compound & space group & case & functional & result \\
\hline
monoclinic YHf2Zr3N6 & C2/m & - & HSE06 & electronic DOS in a window of about ±0.4 eV centered on the Fermi energy 0.258 states/eV per atom \\
tetragonal TiMo2 & I4/mmm & - & HSE06 & electronic DOS in a window of about ±0.4 eV centered on the Fermi energy 0.714 states/eV per atom \\
tetragonal DyCoIn5 & P4/mmm & - & PBEsol & electronic DOS in a window of about ±0.4 eV centered on the Fermi energy 0.988 states/eV per atom; spin polarization near the Fermi level -59.30 %; largest single-site spin moment (m_max) 4.646 Bohr magnetons \\
BaPbHf2O6 & Pmm2 & N substituting for O (site 4 of 4), 4.17% N & PBEsol & calculated largest spacing between adjacent energy levels near the Fermi level 2.732 eV; calculated energy of the lowest unoccupied state relative to the highest occupied state 0.257 eV \\
orthorhombic Sr2PbGe2 (100) & Cmmm & slab thickness = 6.0 Å & r2SCAN & average nearest-neighbour interatomic distance 2.942 angstrom; height difference between the highest and lowest nuclei in the film 4.372 angstrom; shortest interatomic distance 2.489 angstrom \\
orthorhombic Na3LiPo4Se4S4 & C222 & - & AM05 & electronic DOS in a window of about ±0.4 eV centered on the Fermi energy 0.230 states/eV per atom \\
cubic TaRuFeAl (110) & F-43m & slab thickness = 8.5 Å & r2SCAN+rVV10 & net magnetization 0.19 μ_B/atom \\
tetragonal Ta4WC5 (110) & I4/mmm & slab thickness = 8.8 Å & HSE06 & calculated VBM–CBM gap 0.00 eV \\